Task: estimate the HSE06+D3(BJ)//r²SCAN+rVV10 result for an isolated Ta atom on a single MoTe2 layer (unreacted adsorbed state) (remark: the same calculation in r2SCAN+rVV10 missed its lab check; rests on an intact structure that is metastable against reacting with the surface).
Answer: energy required to remove the adatom from the surface to vacuum as a free atom 2.53 eV